Simulation summary

formula	space group	method	G [GPa]	E [GPa]
BaZn5	Cmcm	r²SCAN	34	84
La2Pt3Pb2Bi2	I-4m2	r2SCAN+rVV10	27	73